Task: estimate the OFR2 result for TiOsFeAl in F-43m (+3.6% biaxial strain in the (001) plane).
Answer: atomic volume 13.7 Å³/atom

Task: estimate the HSE06+D3 result for C6Al2Cl10N2S4 in P-1, #2 (at 1 gigapascals).
Answer: calculated E_gap 1.51 eV

Q: What does r²SCAN give for Ti3IrCo2 in P-3m1, #164 (uniaxial [1-100] strain of +3%)?
A: The magnetic moment per atom is 0.44 μB/atom.

Task: estimate the r²SCAN result for spinel iron orthotitanate in Fd-3m, #227.
Answer: magnetic moment per atom 1.14 μB/atom
Experiment gives it a saturation moment per atom of 0.029 μB (ulvöspinel, in a saturating field, approximate; weak net moment of a nominal antiferromagnet).

Task: estimate the HSEsol result for LuInCl6 in C2/m, #12 (remark: doubtful: it includes the strain energy of another functional's geometry).
Answer: total energy with respect to the C2/c-ordered phase 2.517 meV atom⁻¹

Q: What does MACE-MPA-0 (machine-learned potential) give for Zr5Au3 in P4/mmm, #123?
A: The c44 is 67.90 GPa, the Hill-averaged Poisson ratio is 0.369, the longitudinal acoustic velocity (polycrystalline average) is 4.044 km/s, the transverse wave speed cT in a polycrystalline solid is 1.844 km/s and the ΘD (elastic) is 224.8 K.

Q: What does PBEsol give for CaCd2P2 in P-3m1, #164 (biaxial ε∥ = +1%, (0001) plane) (remark: without LO-TO splitting)?
A: The top zone-centre optical mode is 252 1/cm.

Q: What does PET-MAD-S 1.6 (machine-learned potential) give for La4Pb3 in R-3?
A: The c44 is 25.21 GPa, the Hill-averaged Poisson ratio is 0.314, the longitudinal acoustic velocity (polycrystalline average) is 2.967 km/s, the transverse wave speed cT in a polycrystalline solid is 1.545 km/s and the ΘD (elastic) is 158.6 K.